Computed values

Within DFT-PBEsol, Mg3Ge2 (P43212) is found to have a ΔEf of -0.16 eV/atom.
A free-standing 2D crystal of orthorhombic CaSn₂S₅ (Pmmn) (1 layer) was studied in r2SCAN+rVV10, where its ΔEf equals -0.91 eV/atom.
Within DFT-PBEsol, rhombohedral ordered Mg₀.₄Cd₀.₆S (R-3m) is found to have a ΔEf of -0.92 eV/atom.
Within PET-OMat-S (machine-learned potential), MnPtCu2 (I4/mmm) is found to have a ΔEf of -0.19 eV/atom.
monoclinic Sc₂Se₃ (P2₁/m) was studied in DFT-PBEsol, where its ΔEf equals -1.69 eV/atom.
Bi2GeO5 (Cmc21) was studied in MACE-MPA-0 (machine-learned potential), where its ΔEf equals -1.60 eV/atom.
Within DFT-PBEsol, cubic Ti₄Cu₉Ag₃ (Pm-3m) is found to have a ΔEf of -0.04 eV/atom.
monoclinic LaSc₃Lu₄S₁₂ (Pm) was studied in DFT-r2SCAN, where its ΔEf equals -2.21 eV/atom.
Within rMS-RPBEl, tetragonal RbVN₂ (I-42d) is found to have a ΔEf of -0.60 eV/atom.
monoclinic Mo₂W₂ReS₉Te (Cm) was studied in MACE-MPA-0 (machine-learned potential) (remark: doubtful: it includes the strain energy of another functional's geometry), where its ΔEf equals -0.67 eV/atom.
Within PET-OMAD-S (machine-learned potential), Pd6In3Sn5 (Cm) is found to have a ΔEf of -0.46 eV/atom.
Within DFT-r2SCAN, orthorhombic HfCoSi₂ (Cmcm) is found to have a ΔEf of -0.60 eV/atom.